First-principles data

compound, space group, theory, bulk elastic modulus [GPa]
Br2 Cs1 O1 Rb3, "Immm, No. 71", MACE-MPA-0 (machine-learned potential), 13